Simulation summary

PBE0-D3(BJ)//ωB97X-D3(BJ) gives the reaction ZrCl3(OCH2CF3)(g) + e⁻ → ZrCl3⁻(g) + OCH2CF3(g) (remark: not checked against measurements; a ground state's spin is unsure) a thermodynamic threshold energy at 0 K of 3.54 eV.